- Al7 Au1 in Fm-3m, No. 225, neutral C in an interstitial position, 64-atom supercell, Au-rich conditions: optB88-vdW (remark: doubtful: it includes the strain energy of another functional's geometry) E_f 0.89 eV
- Cr2 Hf2 N5 Zr1 in R-3m, No. 166, neutral Hf-on-Cr antisite, 40-atom cell, chemical potentials of the pure elements: DFT-PBEsol E_f -3.23 eV